Crystal; Symmetry; Case; Functional; Remark; Result; observed
TeBr2; P42/mnm; -; rev-vdW-DF2; -; hole mass (harmonic mean over directions) 0.577 m_e; -
ordered PbZr0.5Ti0.5O3; P4mm; -3% axial strain along [110] at fixed cross-section; SCAN; -; "hole mass (harmonic mean over directions) 0.503 m_e; energy relative to the unstrained cell 10.45 meV/atom; uniaxial stress, positive in tension -8.419 GPa"; -
Bi2WO6; Cmce; +1% uniaxial strain along [001]; PBEsol; doubtful; hole mass (harmonic mean over directions) 1.617 m_e; -
ordered Sn0.25Ge0.25Si0.5O2; Pmmm; +2.4% axial strain along [010] at fixed cross-section; rSCAN; -; "hole mass (harmonic mean over directions) 1.467 m_e; energy relative to the unstrained cell 8.258 meV/atom; uniaxial stress, positive in tension 11.98 GPa"; -
W3MoS8; Imm2; +2% biaxial strain in the (010) plane, other dimensions held; PBE+D3(BJ); -; "hole mass (harmonic mean over directions) 0.615 m_e; energy relative to the unstrained cell 12.12 meV/atom; mean in-plane stress, positive in tension 5.558 GPa"; -
CdBe3Te4; Cm; -; LDA; -; hole mass (harmonic mean over directions) 0.349 m_e; -
InAlP2; R3m; +2.4% uniaxial strain along [11-20]; r2SCAN+rVV10; -; "hole mass (harmonic mean over directions) 0.288 m_e; energy relative to the unstrained cell 4.335 meV/atom; uniaxial stress, positive in tension 2.508 GPa"; -
LiBiTi2O6; R3; +2% biaxial strain in the (0001) plane; r2SCAN; doubtful; hole mass (harmonic mean over directions) 2.542 m_e; -
ordered Sn1.5GeSi0.5N4; C2/m; -; PBEsol; doubtful; hole mass (harmonic mean over directions) 0.935 m_e; -
monoclinic CsH2PO4; P21/m; -0.75% biaxial strain parallel to (001); revPBE+D3(BJ); doubtful; hole mass (harmonic mean over directions) 5.958 m_e; -
ordered Si2.5Ge0.5N4; Pm; +1.2% strain applied along the [010] axis; PBEsol; -; "hole mass (harmonic mean over directions) 1.034 m_e; energy relative to the unstrained cell 2.231 meV/atom; uniaxial stress, positive in tension 5.488 GPa"; -
ordered Ba0.5Sr0.5TiO3; Imm2; +1.2% biaxial strain parallel to (010); PBE; -; "hole mass (harmonic mean over directions) 1.336 m_e; energy relative to the unstrained cell 1.400 meV/atom; mean in-plane stress, positive in tension 1.611 GPa"; -
KSbSe2; P2/c; +4.5% axial strain along [001] at fixed cross-section; PBE; -; "hole mass (harmonic mean over directions) 1.626 m_e; energy relative to the unstrained cell 7.951 meV/atom; uniaxial stress, positive in tension 1.598 GPa"; -
Ca2AlTaO6; P4/mmm; -; PBE; -; "hole mass (harmonic mean over directions) 1.240 m_e; shear modulus (Hill average) 101.9 GPa; Young's modulus (Hill average) 256.1 GPa; elastic constant C11 373.6 GPa; elastic constant C12 88.49 GPa"; -
Pb2SnS2Se; Imm2; -; r2SCAN; doubtful: the gap is so narrow that the bands may be inverted; hole mass (harmonic mean over directions) 0.087 m_e; -
ordered Sn0.25Ge0.5Si0.25O2; Pm; -1.5% strain applied along the [010] axis; PBEsol; -; "hole mass (harmonic mean over directions) 1.353 m_e; energy relative to the unstrained cell 2.793 meV/atom; uniaxial stress, positive in tension -6.024 GPa"; -
ScInSi2O7; C2/m; -; PBEsol; doubtful; hole mass (harmonic mean over directions) 2.724 m_e; -
ReSSe; P-1; +1% biaxial strain parallel to (001); LDA; -; hole mass (harmonic mean over directions) 0.711 m_e; -
O3-NaCoO2; R-3m; -; PBEsol; doubtful; hole mass (harmonic mean over directions) 5.274 m_e; -
ordered GaSe0.5S0.5; P3m1; -; r2SCAN+rVV10; -; hole mass (harmonic mean over directions) 0.342 m_e; -
ZrSnS3Se; P3m1; +1.5% biaxial (0001) strain at constant perpendicular cell length; r2SCAN+rVV10; -; hole mass (harmonic mean over directions) 0.354 m_e; -
ordered SrTi0.5Hf0.5O3; P4/mmm; -; PBEsol; doubtful; hole mass (harmonic mean over directions) 1.347 m_e; -
PbSe; Cmcm; -; r2SCAN; doubtful; hole mass (harmonic mean over directions) 0.186 m_e; PbSe (Fm-3m): hole mass = 0.34 m_e (weighted average)
ordered Sc0.6Al0.4N; Immm; shear strain of +4.5% between the [100] and [001] directions; PBE; -; hole mass (harmonic mean over directions) 0.418 m_e; -